Computed values

A (01-15) slab of AgGaAl2C [R-3m, #166] was studied in DFT-r2SCAN, where its vacuum work function equals 4.01 eV.

A (001) slab of Sm5Pt2Bi [I4/mcm, #140] was studied in DFT-r2SCAN, where its vacuum work function equals 3.62 eV.

Within DFT-r2SCAN, the (10-12) surface of BaAuSb [P63/mmc] is found to have a vacuum work function of 3.34 eV.

Within DFT-r2SCAN, the (010) surface of ZrGa2Ge [Cmcm] is found to have a vacuum work function of 4.98 eV.

Within DFT-r2SCAN, a (10-10) slab of Pt2CuB [P6_3/mmc, #194] is found to have a vacuum work function of 5.31 eV.

Within r²SCAN+rVV10, a (001) slab of TaSeS [C2, #5] is found to have a vacuum work function of 5.58 eV.

Within DFT-r2SCAN, a (001) slab of pentacopper silicide (Cu5Si) [C2/m, #12] is found to have a vacuum work function of 4.82 eV.

The (111) surface of WPd12 [Im-3] was studied in DFT-r2SCAN, where its vacuum work function equals 4.83 eV.